Calculated properties

1. Zn2BaF6 (C2/m): r²SCAN shifted to the HSE06 gap direct-transition absorption onset at α = 1 × 10⁴ cm⁻¹ 8.09 eV, calculated E_onset − E_g 1.16 eV, direct-transition absorption onset at α = 10 × 10⁴ cm⁻¹ 8.52 eV, α_direct at λ = 589 nm 0.00 per μm, ideal solar cell efficiency for a 0.5 μm thick absorber with direct absorption only 0.0 %
2. C11H12ClN3S2 (P-1): r²SCAN+rVV10 shifted to the HSE06 gap direct-transition absorption onset at α = 1 × 10⁴ cm⁻¹ 3.41 eV, calculated E_onset − E_g 0.07 eV, direct-transition absorption onset at α = 10 × 10⁴ cm⁻¹ 3.41 eV, α_direct at λ = 589 nm 0.00 per μm, ideal solar cell efficiency for a 0.5 μm thick absorber with direct absorption only 1.6 %
3. FrAgGeO3 (C2/m): r²SCAN shifted to the HSE06 gap direct-transition absorption onset at α = 1 × 10⁴ cm⁻¹ 4.22 eV, calculated E_onset − E_g 1.12 eV, direct-transition absorption onset at α = 10 × 10⁴ cm⁻¹ 4.98 eV, α_direct at λ = 589 nm 0.00 per μm, ideal solar cell efficiency for a 0.5 μm thick absorber with direct absorption only 0.3 %
4. Mg3(SO4)2(OH)2 (P43212): r²SCAN shifted to the HSE06 gap direct-transition absorption onset at α = 1 × 10⁴ cm⁻¹ 8.58 eV, calculated E_onset − E_g 0.81 eV, direct-transition absorption onset at α = 10 × 10⁴ cm⁻¹ 9.67 eV, α_direct at λ = 589 nm 0.00 per μm, ideal solar cell efficiency for a 0.5 μm thick absorber with direct absorption only 0.0 %
5. C13H16N2O2 (Cc): r²SCAN+rVV10 shifted to the HSE06 gap direct-transition absorption onset at α = 1 × 10⁴ cm⁻¹ 4.02 eV, calculated E_onset − E_g 0.00 eV, direct-transition absorption onset at α = 10 × 10⁴ cm⁻¹ 4.08 eV, α_direct at λ = 589 nm 0.00 per μm, ideal solar cell efficiency for a 0.5 μm thick absorber with direct absorption only 0.0 %
6. (NH4)2CuBr4·2H2O (P42/mnm): r²SCAN+rVV10 shifted to the HSE06 gap direct-transition absorption onset at α = 1 × 10⁴ cm⁻¹ 3.07 eV, calculated E_onset − E_g 0.25 eV, direct-transition absorption onset at α = 10 × 10⁴ cm⁻¹ 3.49 eV, α_direct at λ = 589 nm 0.00 per μm, ideal solar cell efficiency for a 0.5 μm thick absorber with direct absorption only 3.4 %
7. CdSrCsBr5 (C2/c): r²SCAN+rVV10 shifted to the HSE06 gap direct-transition absorption onset at α = 1 × 10⁴ cm⁻¹ 4.73 eV, calculated E_onset − E_g 0.06 eV, direct-transition absorption onset at α = 10 × 10⁴ cm⁻¹ 5.30 eV, α_direct at λ = 589 nm 0.00 per μm, ideal solar cell efficiency for a 0.5 μm thick absorber with direct absorption only 0.0 %
8. C12H14CuN4O4 (Fdd2): r²SCAN+rVV10 shifted to the HSE06 gap direct-transition absorption onset at α = 1 × 10⁴ cm⁻¹ 4.29 eV, calculated E_onset − E_g 0.01 eV, direct-transition absorption onset at α = 10 × 10⁴ cm⁻¹ 4.29 eV, α_direct at λ = 589 nm 0.00 per μm, ideal solar cell efficiency for a 0.5 μm thick absorber with direct absorption only 0.0 %
9. RbKOHBr (P21/m): r²SCAN+rVV10 shifted to the HSE06 gap direct-transition absorption onset at α = 1 × 10⁴ cm⁻¹ 5.25 eV, calculated E_onset − E_g 0.14 eV, direct-transition absorption onset at α = 10 × 10⁴ cm⁻¹ 6.65 eV, α_direct at λ = 589 nm 0.00 per μm, ideal solar cell efficiency for a 0.5 μm thick absorber with direct absorption only 0.0 %
10. Bi2ScAlO6 (P21/c): r²SCAN shifted to the HSE06 gap + SOC direct-transition absorption onset at α = 1 × 10⁴ cm⁻¹ 3.25 eV, calculated E_onset − E_g 0.11 eV, direct-transition absorption onset at α = 10 × 10⁴ cm⁻¹ 3.53 eV, α_direct at λ = 589 nm 0.00 per μm, ideal solar cell efficiency for a 0.5 μm thick absorber with direct absorption only 2.4 %
11. NaBaIF2 (P4mm): r²SCAN+rVV10 shifted to the HSE06 gap direct-transition absorption onset at α = 1 × 10⁴ cm⁻¹ 5.56 eV, calculated E_onset − E_g 0.03 eV, direct-transition absorption onset at α = 10 × 10⁴ cm⁻¹ 6.29 eV, α_direct at λ = 589 nm 0.00 per μm, ideal solar cell efficiency for a 0.5 μm thick absorber with direct absorption only 0.0 %
12. C15H18O4S (P-1): r²SCAN+rVV10 shifted to the HSE06 gap direct-transition absorption onset at α = 1 × 10⁴ cm⁻¹ 5.06 eV, calculated E_onset − E_g 0.01 eV, direct-transition absorption onset at α = 10 × 10⁴ cm⁻¹ 5.13 eV, α_direct at λ = 589 nm 0.00 per μm, ideal solar cell efficiency for a 0.5 μm thick absorber with direct absorption only 0.0 %
13. CoLaCaO4 (I4mm): r²SCAN+U shifted to the HSE06 gap direct-transition absorption onset at α = 1 × 10⁴ cm⁻¹ 3.17 eV, calculated E_onset − E_g 0.40 eV, direct-transition absorption onset at α = 10 × 10⁴ cm⁻¹ 3.47 eV, α_direct at λ = 589 nm 0.00 per μm, ideal solar cell efficiency for a 0.5 μm thick absorber with direct absorption only 2.7 %
14. O2PbF5 (P-1): r²SCAN+rVV10 shifted to the HSE06 gap direct-transition absorption onset at α = 1 × 10⁴ cm⁻¹ 2.99 eV, calculated E_onset − E_g 0.06 eV, direct-transition absorption onset at α = 10 × 10⁴ cm⁻¹ 3.43 eV, α_direct at λ = 589 nm 0.00 per μm, ideal solar cell efficiency for a 0.5 μm thick absorber with direct absorption only 3.8 %
15. C2H2AgN7O4 (P212121): r²SCAN+rVV10 shifted to the HSE06 gap direct-transition absorption onset at α = 1 × 10⁴ cm⁻¹ 4.07 eV, calculated E_onset − E_g 0.00 eV, direct-transition absorption onset at α = 10 × 10⁴ cm⁻¹ 4.33 eV, α_direct at λ = 589 nm 0.00 per μm, ideal solar cell efficiency for a 0.5 μm thick absorber with direct absorption only 0.0 %
16. C14H12ClNO3 (P-1): r²SCAN+rVV10 shifted to the HSE06 gap direct-transition absorption onset at α = 1 × 10⁴ cm⁻¹ 3.71 eV, calculated E_onset − E_g 0.02 eV, direct-transition absorption onset at α = 10 × 10⁴ cm⁻¹ 3.71 eV, α_direct at λ = 589 nm 0.00 per μm, ideal solar cell efficiency for a 0.5 μm thick absorber with direct absorption only 0.5 %
17. LuOI (P4/nmm): r²SCAN+rVV10 shifted to the HSE06 gap direct-transition absorption onset at α = 1 × 10⁴ cm⁻¹ 4.94 eV, calculated E_onset − E_g 0.74 eV, direct-transition absorption onset at α = 10 × 10⁴ cm⁻¹ 5.24 eV, α_direct at λ = 589 nm 0.00 per μm, ideal solar cell efficiency for a 0.5 μm thick absorber with direct absorption only 0.0 %
18. SbP2O7 (Pna21): r²SCAN shifted to the HSE06 gap direct-transition absorption onset at α = 1 × 10⁴ cm⁻¹ 4.19 eV, calculated E_onset − E_g 0.21 eV, direct-transition absorption onset at α = 10 × 10⁴ cm⁻¹ 6.10 eV, α_direct at λ = 589 nm 0.00 per μm, ideal solar cell efficiency for a 0.5 μm thick absorber with direct absorption only 0.0 %
19. MnF4 (P21/c): r²SCAN+U+rVV10 shifted to the HSE06 gap direct-transition absorption onset at α = 1 × 10⁴ cm⁻¹ 4.52 eV, calculated E_onset − E_g 0.05 eV, direct-transition absorption onset at α = 10 × 10⁴ cm⁻¹ 5.35 eV, α_direct at λ = 589 nm 0.00 per μm, ideal solar cell efficiency for a 0.5 μm thick absorber with direct absorption only 0.0 %
20. CuCs2AsO4 (P21/m): r²SCAN shifted to the HSE06 gap direct-transition absorption onset at α = 1 × 10⁴ cm⁻¹ 4.66 eV, calculated E_onset − E_g 0.93 eV, direct-transition absorption onset at α = 10 × 10⁴ cm⁻¹ 4.82 eV, α_direct at λ = 589 nm 0.00 per μm, ideal solar cell efficiency for a 0.5 μm thick absorber with direct absorption only 0.0 %
21. CoMgP2O7 (P21/c): r²SCAN+U shifted to the HSE06 gap direct-transition absorption onset at α = 1 × 10⁴ cm⁻¹ 5.02 eV, calculated E_onset − E_g 0.10 eV, direct-transition absorption onset at α = 10 × 10⁴ cm⁻¹ 7.15 eV, α_direct at λ = 589 nm 0.00 per μm, ideal solar cell efficiency for a 0.5 μm thick absorber with direct absorption only 0.0 %
22. Mo2BaTl2O8 (R-3m): r²SCAN shifted to the HSE06 gap direct-transition absorption onset at α = 1 × 10⁴ cm⁻¹ 4.71 eV, calculated E_onset − E_g 0.05 eV, direct-transition absorption onset at α = 10 × 10⁴ cm⁻¹ 4.84 eV, α_direct at λ = 589 nm 0.00 per μm, ideal solar cell efficiency for a 0.5 μm thick absorber with direct absorption only 0.0 %
23. Cu3Mo2O8(OH)2 (P21/c): r²SCAN shifted to the HSE06 gap direct-transition absorption onset at α = 1 × 10⁴ cm⁻¹ 3.90 eV, calculated E_onset − E_g 0.17 eV, direct-transition absorption onset at α = 10 × 10⁴ cm⁻¹ 4.24 eV, α_direct at λ = 589 nm 0.00 per μm, ideal solar cell efficiency for a 0.5 μm thick absorber with direct absorption only 0.1 %
24. KH3FPO4 (P21/c): r²SCAN shifted to the HSE06 gap direct-transition absorption onset at α = 1 × 10⁴ cm⁻¹ 8.83 eV, calculated E_onset − E_g 1.04 eV, direct-transition absorption onset at α = 10 × 10⁴ cm⁻¹ 9.44 eV, α_direct at λ = 589 nm 0.00 per μm, ideal solar cell efficiency for a 0.5 μm thick absorber with direct absorption only 0.0 %